compound, symmetry, theory, remark, energy of mixing from MgZr2In and MgHf2In in the P4/mmm structure [meV/atom]
Mg₃Hf₅ZrIn₃, No. 2, LDA, doubtful: it includes the strain energy of another functional's geometry, -0.185